Calculated properties

formula & symmetry & theory & result \\
\hline
monoclinic Na$_{2}$Sr$_{3}$PaSe$_{6}$ & C2/m & r2SCAN+rVV10 & effective mass of electrons at an angle of 5° to [101] 4.0 mₑ; m$_{e}$* along b 4.5 mₑ; effective mass of electrons at an angle of 5° to [10$\bar{1}$] 10 mₑ \\
triclinic C$_{16}$H$_{12}$N$_{2}$OS & P$\bar{1}$ & r2SCAN+rVV10 & effective mass of electrons at an angle of 21° to [10$\bar{1}$] 6.5 mₑ; m$_{e}$* at 12° from b 17 mₑ; effective mass of electrons at an angle of 20° to [101] 26 mₑ \\
La5Nb2O12 & C2/m & DFT-r2SCAN & m$_{e}$*[001] 8.8 mₑ; m$_{e}$* along b 13 mₑ \\
rhombohedral TlIn$_{2}$GaF$_{6}$ & R$\bar{3}$ & DFT-r2SCAN & effective mass of electrons in the (001) plane 0.58 mₑ; m$_{e}$*[001] 0.46 mₑ \\
rhombohedral Ni$_{2}$CoTeO$_{6}$ & R3 & r2SCAN+U & effective mass of electrons in the (001) plane 0.41 mₑ; m$_{e}$*[001] 0.42 mₑ \\
monoclinic HgMn$_{5}$Br$_{12}$ & C2/m & r2SCAN+U+rVV10 & effective electron mass in the a direction 1.6 mₑ; m$_{e}$* along b 1.6 mₑ; electron effective mass perpendicular to the ab plane 26 mₑ \\
monoclinic K$_{3}$AgNp$_{2}$S$_{6}$ & C2/m & r2SCAN+rVV10 & effective electron mass in the a direction 5.8 mₑ; m$_{e}$* along b 27 mₑ \\
C17H14N2O3 & P-1 & r2SCAN+rVV10 & effective mass m$_{n}$* for electrons 3° away from the a axis 1.5 mₑ; effective mass of electrons at an angle of 18° to [01$\bar{1}$] 15 mₑ; effective mass of electrons at an angle of 17° to [011] 49 mₑ \\
hexagonal FrCrF$_{4}$ & P$\bar{6}$2m & r2SCAN+U & m$_{e}$*[001] 0.58 mₑ \\
wurtz-kesterite Li$_{2}$ZnGeSe$_{4}$ & - & DFT-r2SCAN & m$_{e}$* (⊥ bc) 0.60 mₑ; m$_{e}$*[001] 0.62 mₑ; m$_{e}$* along b 3.8 mₑ \\
monoclinic Rb$_{2}$PrHoO$_{4}$ & P2/m & DFT-r2SCAN & effective mass of electrons at an angle of 5° to [10$\bar{1}$] 0.51 mₑ; effective mass of electrons at an angle of 12° to [101] 0.70 mₑ; m$_{e}$* along b 0.72 mₑ \\
C8HCsN4O2 & P-1 & r2SCAN+rVV10 & effective mass of electrons at an angle of 22° to [1$\bar{1}$0] 7.7 mₑ; effective mass of electrons at an angle of 4° to [110] 22 mₑ \\
orthorhombic CsPaB$_{2}$O$_{6}$ & Pmn2$_{1}$ & DFT-r2SCAN & m$_{e}$* along b 13 mₑ \\
monoclinic TlGaBr$_{4}$ & P2$_{1}$/c & r2SCAN+rVV10 & effective mass of electrons at an angle of 16° to [101] 1.3 mₑ; effective mass of electrons at an angle of 15° to [10$\bar{1}$] 1.3 mₑ; m$_{e}$* along b 2.2 mₑ \\
orthorhombic RbAgPuS$_{3}$ & Cmcm & r2SCAN+rVV10 & effective electron mass in the a direction 3.5 mₑ; m$_{e}$*[001] 8.6 mₑ \\
monoclinic Tl$_{8}$HfMo$_{6}$O$_{24}$ & C2/m & DFT-r2SCAN & CB effective mass m$_{e}$* at 15° from the a* direction 3.8 mₑ; m$_{e}$* along b 4.4 mₑ; electron effective mass at 15° from the c axis 8.6 mₑ \\
monoclinic RbFeBr$_{4}$ & P2$_{1}$/m & r2SCAN+U+rVV10 & effective mass of electrons at an angle of 18° to [10$\bar{1}$] 37 mₑ \\
triclinic CsHIF$_{7}$ & P$\bar{1}$ & DFT-r2SCAN & effective mass of electrons at an angle of 14° to [011] 5.9 mₑ; CB effective mass m$_{e}$* at 24° from the a* direction 8.2 mₑ; effective mass of electrons at an angle of 3° to [11$\bar{1}$] 10 mₑ \\
RbMnSn2Cl8 & P-1 & r2SCAN+U+rVV10 & effective mass of electrons at an angle of 8° to [1$\bar{1}$1] 0.88 mₑ; effective mass of electrons at an angle of 26° to [110] 1.8 mₑ \\
orthorhombic BaCaCdBi$_{2}$ & Cmc2$_{1}$ & r2SCAN+rVV10 & effective electron mass in the a direction 0.12 mₑ; m$_{e}$*[001] 0.30 mₑ; m$_{e}$* along b 0.45 mₑ \\
monoclinic Ca$_{2}$W$_{3}$O$_{8}$ & Cm & r2SCAN+U & m$_{e}$* along b 1.8 mₑ; m$_{e}$*[001] 20 mₑ \\
monoclinic RaIn$_{2}$F$_{8}$ & C2/m & DFT-r2SCAN & effective mass of electrons at an angle of 9° to [10$\bar{1}$] 0.41 mₑ; effective mass of electrons at an angle of 17° to [101] 0.48 mₑ; m$_{e}$* along b 0.49 mₑ \\
rhombohedral Ca$_{3}$UO$_{6}$ & R$\bar{3}$ & DFT-r2SCAN & m$_{e}$*[001] 50 mₑ \\
MgMnPa2O8 & C2 & DFT-r2SCAN & CB effective mass m$_{e}$* at 6° from the a* direction 2.2 mₑ; m$_{e}$* along b 8.1 mₑ; electron effective mass at 6° from the c axis 13 mₑ \\